{"compound": "V_O with 2 added H near the m-HfO₂(001)/a-SiO₂ interface", "system": "located in the monoclinic-phase HfO₂, 0.7 Å off interface #1", "method": "r²SCAN", "remark": "one site in one model; a metastable level in HSE06; the same calculation in HSE06 missed its lab check", "Fermi level above the monoclinic HfO₂ VBM at which charge states +2 and +1 have equal formation energy [eV]": 4.05, "Fermi level above the monoclinic HfO₂ VBM at which charge states +1 and 0 have equal formation energy [eV]": 1.68}